Calculated properties

compound & case & theory & remark & O 1s BE (vs. E$_{vac}$ of the adsorbate-free surface, one-point calibration to experiment) [eV] & O 1s binding energy shift relative to the substrate peak [eV] \\
\hline
hydroxylated wurtzite ZnO(0001), with 5.6 bridging OH per nm² & surface O atom (bonded to H and Zn; accepting an H bond from O; 0.6 Å above the adsorbate-free surface's top heavy atom; one of 2 alike) beside intact adsorbed H2O2, coverage 0.92 per nm² & HSE06 ΔSCF on r²SCAN+rVV10 geometries & the slab has an unscreened polarization field; the slab's own field lowers the top's lines by roughly 0.2 eV against the substrate's; at best metastable, as a reacted form is lower; a bond of the surface opens & 534.51 & 1.40 \\